Q: What does r²SCAN ΔSCF on r²SCAN+rVV10 geometries give for a surface Hf atom (bonded to 6 O, and to O of the adsorbate; 1.3 Å below the adsorbate-free surface's top heavy atom; one of 2 alike) beside intact adsorbed Si(OEt)4 on bare m-HfO2(-111) surface (surface coverage 0.76 nm⁻²) (remark: its lab check passed, but had no case like this; its calibration, in a metal, may not carry over; less sure for a transition metal in a compound)?
A: The Hf 4f7/2 core ionization energy (relative to the vacuum level of the surface with no adsorbate, calibrated using one experimental peak) is 21.78 eV.

Q: What does rev-vdW-DF2 give for the reaction CH3OH* → CH3* + OH* on Ru(10-15) precovered with 0.6 cymene per nm² (1.69 nm² cell, cymene: p-cymene) (remark: this method missed its lab check on clean surfaces' barriers; the search may have missed a lower arrangement of the layer)?
A: The Ea from the adsorbed reactant is 1.51 eV, the reverse activation barrier from the separately adsorbed products is 2.87 eV and the transition-state energy referenced to the vapour-phase reactant is 0.57 eV.